{"compound": "Pb₂HgS₃ (lead mercury sulfide)", "space_group": "I4/mmm", "method": "LDA", "N(E) within ~0.2 eV of E_F [states/eV per atom]": 0.142}
{"compound": "Sc₃InO (scandium indium oxide)", "space_group": "Pm-3m", "method": "PBEsol", "Voigt-Reuss-Hill Poisson ratio ν_VRH": 0.234, "polycrystalline longitudinal sound velocity [km s⁻¹]": 6.228, "transverse acoustic velocity v_T in polycrystalline form [km s⁻¹]": 3.668, "θ_D^el [K]": 470.7}
{"compound": "Zr-Ru-In compound Zr₅Ru₄In", "space_group": "P4/mmm", "method": "PET-OMat-S (machine-learned potential)", "elastic modulus C44 [GPa]": 52.09, "Voigt-Reuss-Hill Poisson ratio ν_VRH": 0.331, "polycrystalline longitudinal sound velocity [km s⁻¹]": 4.721, "transverse acoustic velocity v_T in polycrystalline form [km s⁻¹]": 2.374, "θ_D^el [K]": 299.5}
{"compound": "Ce₃Pt₄Ge₂Si₂", "space_group": "Immm", "method": "HSE06", "calculated electronic band gap [eV]": 0.0}
{"compound": "Pd-Cu-Sn compound PdCuSn₄", "space_group": "P4/mmm", "system": "under uniaxial strain of -0.75% in the [001] direction", "method": "LDA", "N(E) within ~0.2 eV of E_F [states/eV per atom]": 0.358}
{"compound": "W-Al compound WAl₈", "space_group": "I4/mmm", "system": "under biaxial strain of +2% in the (001) plane, other dimensions fixed", "method": "r2SCAN", "calculated electronic band gap [eV]": 0.0}
{"compound": "Ag₃Zn₆Ga₂BO₁₂", "space_group": "I222", "system": "biaxial ε_∥ = +1.5%, (010) plane", "method": "r2SCAN", "elastic strain energy [meV atom⁻¹]": 1.792, "half-trace of the in-plane stress tensor (compression negative) [GPa]": 1.617}
{"compound": "RuCu4Al5", "space_group": "C2/m", "method": "r2SCAN", "volume [A^3/atom]": 14}